Computed values

HISS predicts that a (110)-oriented surface of AgAlAu$_2$ [P4/mmm] (slab thickness = 4.4 Å) has a density of states within about 0.2 eV of the Fermi energy of 0.467 states/eV per atom.
rev-vdW-DF2 gives LaPt$_2$ScZn [I$\bar{4}$m2] (remark: doubtful: it includes the strain energy of another functional's geometry) a formation energy from the elements of -1.00 eV atom⁻¹.
vdW-DF3-opt2 gives a (110)-oriented surface of Co$_2$SiZn [Fm$\bar{3}$m] (slab thickness = 5.9 Å) a work function φ of 5.17 eV.
DFT-HSE06 gives a W substitutional on Cr ($\mathrm{W_{Cr}}$) in CrMo$_7$ [R$\bar{3}$m] (substitution level 1/4) a density of states within about 0.4 eV of the Fermi energy of 0.472 states/eV per atom.